DFT results

crystal & symmetry & system & functional & remark & ionization energy [eV] \\
\hline
hexagonal MoSeTe & P6₃mc, No. 186 & 2D form, 2-layer & LDA & doubtful & 5.75 \\
SrAg2S2 & P-3m1 & (0001) surface, 13.8 Å film & LAK & - & 4.75 \\